First-principles data

Within r²SCAN+D3(BJ), an ultrathin sheet of Bi2 Se2 Te1 in R3m (1 layer) (remark: doubtful) is found to have an ionisation energy of 5.63 eV.

The (010) surface of Ba2NiB2O6 in C2/m (7.9 Å film) was studied in r²SCAN, where its ionisation energy equals 5.12 eV.

Within SCAN+rVV10, the Cl2 Hg1 O2 Pb2 (110) surface in C2/m (3.7 Å film) is found to have an ionisation energy of 6.04 eV.

Within HSE06, the Cu2 S4 Tl2 Zr1 (010) surface in C2/m (3.7 Å film) is found to have an ionisation energy of 5.78 eV.

An ultrathin sheet of Cl1 H2 La1 in R$\bar{3}$m (2 layers) was studied in HSE06+D3, where its ionisation energy equals 6.61 eV.

the As1 Cs1 H1 (010) surface in C2/m (5.6 Å film) was studied in HSE06, where its ionisation energy equals 2.00 eV.

the alpha-TeVO$_{4}$ (001) surface in P2$_{1}$/c (6.0 Å film) was studied in optPBE-vdW, where its ionisation energy equals 4.72 eV.

Within vdW-DF3-opt1, the (010) surface of KAsF6 in C2/m (11.5 Å film) is found to have an ionisation energy of 9.69 eV.

A (001)-oriented surface of tin niobate (SnNb$_{2}$O$_{6}$) in C2/c (11.1 Å film) was studied in HSE06, where its ionisation energy equals 7.24 eV.

The (100) surface of Hg3STe2 in Imm2 (4.5 Å film) was studied in LDA, where its ionisation energy equals 5.29 eV.

the O6 Ra1 Sb2 (11$\bar{2}$0) surface in P$\bar{3}$1m (8.0 Å film) was studied in r²SCAN, where its ionisation energy equals 7.11 eV.

Within r²SCAN, a sheet of MoSeTe is found to have an ionisation energy of 5.20 eV.